r2SCAN with half a core hole gives an O atom (neighbours In at 2.15 Å (which has 6 O), In at 2.19 Å (6 O), In at 2.24 Å (6 O), In at 2.56 Å (6 O)) in amorphous In-Ga-Zn oxide (In:Ga:Zn = 3:2:1) (defect-free, quenched sample 3, 1 eV broadening, energy scale calibrated to ZnO's measured peak) (remark: not checked against measurements; a learned potential made the glass) an O K-edge XANES peak height (absolute cross section, peak 1 of 3) of 0.99 Mb, an absolute height of the 2nd of 3 peaks in the oxygen K-edge absorption spectrum of 1.11 Mb and an O K-edge NEXAFS cross section at the 3rd of 3 maxima of 0.48 Mb.

rev-vdW-DF2 gives the band of the bend of OH bonded to two Hf (mixed with the antisymmetric Hf-O stretch of OH bonded to two Hf; the 5th highest in wavenumber of 5 such; one mode per cell) at the reacting site before the step O-H* + HfCl4 → O-HfCl3* + HCl on hydroxylated m-HfO2(001) (7.6 μ-OH per nm²) (lateral cell size 1.1 nm²) (remark: such values missed their lab check in r2SCAN+rVV10; less sure, as it couples to atoms that were held) a harmonic vibrational wavenumber ν̃ of 420 1/cm.